Calculations on an F atom (in C4F5; bonded to C; F-C 1.33 Å; one of 4 alike) of reacted hexafluorobutadiene (split into C4F5 (on O) and F (on Hf)) on aminated (001)-oriented monoclinic HfO2 with surface densities of 3.8 nm⁻² for bridging NH2 and 3.8 nm⁻² for bridging OH (surface coverage 0.95 nm⁻²) with HSE06 ΔSCF on r2SCAN+rVV10 geometries (remark: not checked against measurements; the surface is metastable, as it has a lower form; other products may be lower) yield a gas-phase-referenced F 1s CLS (C4F6, F bonded to C, F–C 1.31 Å) of -2.41 eV.